* TaMn<sub>2</sub>Co<sub>3</sub> (Cmmm): r2SCAN meta-GGA volume 13 Å³/atom
* Ti<sub>2</sub>Pt<sub>2</sub>S<sub>6</sub>TeSe (P1): vdW-DF3-opt1 volume 20 Å³/atom